Task: estimate the GGA-PBEsol result for SrBaSi (P4₂/mmc, no. 131).
Answer: volume 38.1 Å3/atom